Calculated properties

With r²SCAN+rVV10, we obtain for melt-quenched amorphous Al21.3Mg17Si4.3O57.4 (remark: a learned potential made the glass) a κ_min (Cahill-Pohl, 300 K) of 1.3 W/mK, a Cahill-Pohl minimum thermal conductivity at high temperature of 1.7 W/mK, a longitudinal wave velocity of 7.32 km/s and a shear-wave velocity V_S of 3.99 km/s.